With PBE+D3(BJ), we obtain for a $\mathrm{As_{Se}}$ center (site 1 of 3) in Ga$_{3}$InSSe$_{3}$ (space group P3m1) (1 in 12) (remark: doubtful: the moment doesn't fit the electron count, so bands are partly filled on this k-mesh) a total magnetization of the cell of 0.555 Bohr magnetons and a maximum local spin moment of 0.042 Bohr magnetons.